DFT results

compound, space group, method, result
SrC, "C2/m, no. 12", r²SCAN+rVV10, visible light transmittance of a 10 nm film 79 %; hyperbolic bandwidth 0.63 eV; average interband ε₂ between 800 and 2500 nm 8.7
BaMgGeS4, "P2_1/m, no. 11", r²SCAN+rVV10, band gap pressure coefficient 33.2 meV/GPa; calculated bandgap volume deformation potential α_V -1.24 eV; calculated slope of the minimum direct gap vs. ln(V/V_0) -1.61 eV; bulk modulus (K) 37.4 GPa
Ag4SBr2, "P2_1/m, no. 11", r²SCAN+rVV10, V/N 23.5 Å3/atom
IrPtSn2, "Pmma, no. 51", r²SCAN, Drude plasma frequency 6.16 eV; RMS Fermi velocity 8.75 ×10⁵ m/s; product of electrical resistivity ρ and carrier mean free path λ 11.9 ×10⁻¹⁶ Ω m²; smallest intraband plasma frequency 5.08 eV; largest intraband plasma frequency 6.68 eV; electrical resistivity times electron mean free path (ρ·λ) for transport along the best axis 9.92 ×10⁻¹⁶ Ω m²